Crystal & Symmetry & Method & Volume per atom [Å3/atom] \\
\hline
ordered Sn0.25Ge0.75O2 & Immm, orthorhombic & PBEsol & 10.1 \\